silver chromium disulfide (AgCrS₂) in P6₃/mmc by r2SCAN => average chromium spin moment with its induced spin polarisation included 3 μ_B
KMn(SO4)2 in P-1 by r2SCAN+U => average manganese spin moment with its induced spin polarisation included 4 μ_B
TaVIr₂ intermetallic in P4/mmm by r2SCAN (remark: With all its spins parallel, the crystal lies 10 meV per spin above this order in r2SCAN, which is far more than in the model. So its spins don't follow the model, and none of these values can be relied on) => average vanadium spin moment with its induced spin polarisation included 0.87 μ_B
La₈CoPt₂ intermetallic in C2/m by r2SCAN => average cobalt spin moment with its induced spin polarisation included 0.15 μ_B
cesium lutetium iron selenide CsLuFeSe₃ in P2₁/m by r2SCAN+rVV10 => average iron spin moment with its induced spin polarisation included 4 μ_B
Sc3MoC4 in Immm by r2SCAN => average molybdenum spin moment with its induced spin polarisation included 0.69 μ_B
calcium tantalum vanadium oxide Ca₂TaVO₆ in P2₁/c by r2SCAN+U => average vanadium spin moment with its induced spin polarisation included 2 μ_B
manganese tin fluoride MnSnF₄ in I4₁md by r2SCAN+U => average manganese spin moment with its induced spin polarisation included 5 μ_B
Ti3Ni2RhGa3 in P-62m by r2SCAN => average titanium spin moment with its induced spin polarisation included 0.35 μ_B, average nickel spin moment with its induced spin polarisation included 0.23 μ_B
strontium nickel ruthenium oxide Sr₄NiRuO₈ in Cmmm by r2SCAN => average nickel spin moment with its induced spin polarisation included 0.91 μ_B, average ruthenium spin moment with its induced spin polarisation included 3.07 μ_B
Gd₃LiSiS₇ in P6₃ by r2SCAN => average gadolinium spin moment with its induced spin polarisation included 7 μ_B
nickel palladium vanadium oxide NiPdV₂O₈ in P-3m1 by r2SCAN+U => average nickel spin moment with its induced spin polarisation included 2 μ_B
NiSrP₂O₇ in P2₁/c by r2SCAN+U => average nickel spin moment with its induced spin polarisation included 2 μ_B
Zr3Mn2Ni in P4/mmm by r2SCAN (remark: With all its spins parallel, the crystal lies 1.7 meV per spin above this order in r2SCAN, which is far less than in the model. So its spins don't follow the model, and none of these values can be relied on) => average manganese spin moment with its induced spin polarisation included 2.32 μ_B
cesium zinc chromium chloride CsZnCrCl₆ in P312 by r2SCAN+U+rVV10 => average chromium spin moment with its induced spin polarisation included 3 μ_B
VCrO₂Br₂ in Pmm2 by r2SCAN+U+rVV10 => average chromium spin moment with its induced spin polarisation included 3 μ_B, average vanadium spin moment with its induced spin polarisation included 2 μ_B
Ge₂MoO₆ in C2/c by r2SCAN+U => average molybdenum spin moment with its induced spin polarisation included 2 μ_B
NbNi₄Pt intermetallic in F-43m by r2SCAN => average nickel spin moment with its induced spin polarisation included 0.25 μ_B
silver thorium bromide Ag₃ThBr₈ in R-3m by r2SCAN => average silver spin moment with its induced spin polarisation included 0.18 μ_B
zinc chromium oxide ZnCr₂O₆ in C2/m by r2SCAN+U => average chromium spin moment with its induced spin polarisation included 1 μ_B
nickel cobalt telluride NiCoTe₂ in P-4m2 by r2SCAN (remark: With all its spins parallel, the crystal lies 38 meV per spin above this order in r2SCAN+rVV10, which is far less than in the model. So its spins don't follow the model, and none of these values can be relied on) => average cobalt spin moment with its induced spin polarisation included 1.91 μ_B
calcium lanthanum copper oxide CaLa₂Cu₂O₇ in I4/mmm by r2SCAN (remark: With all its spins parallel, the crystal lies 59 meV per spin above this order in r2SCAN, which is far less than in the model. So its spins don't follow the model, and none of these values can be relied on) => average copper spin moment with its induced spin polarisation included 0.85 μ_B
iron chromium titanium oxide FeCr₂TiO₆ in P1 by r2SCAN+U => average iron spin moment with its induced spin polarisation included 4 μ_B
barium manganese chloride BaMnCl₅ in Cc by r2SCAN+U+rVV10 => average manganese spin moment with its induced spin polarisation included 4 μ_B
Ti₂PdPt intermetallic in Cmmm by r2SCAN => average titanium spin moment with its induced spin polarisation included 0.77 μ_B
chromium tungsten oxide CrWO₄ in Cmmm by r2SCAN+U => average chromium spin moment with its induced spin polarisation included 3 μ_B, average tungsten spin moment with its induced spin polarisation included 1 μ_B
tin vanadium sulfide SnV₄S₈ in F-43m by r2SCAN (remark: With all its spins parallel, the crystal lies 45 meV per spin above this order in r2SCAN, which is far more than in the model. So its spins don't follow the model, and none of these values can be relied on) => average vanadium spin moment with its induced spin polarisation included 1.63 μ_B
lead vanadium oxide PbVO₃ in P4mm by r2SCAN+U => average vanadium spin moment with its induced spin polarisation included 1 μ_B
thallium manganese chloride Tl₂MnCl₄ in P2₁/m by r2SCAN+U+rVV10 => average manganese spin moment with its induced spin polarisation included 5 μ_B
Rh₃Pd₂Pt₃ intermetallic in C2/m by r2SCAN => average palladium spin moment with its induced spin polarisation included 0.32 μ_B
Ti₃WMn₂ intermetallic in P4/mmm by r2SCAN => average manganese spin moment with its induced spin polarisation included 2.03 μ_B
Sr3Cu2O4Cl2 in I4/mmm by r2SCAN => average copper spin moment with its induced spin polarisation included 0.59 μ_B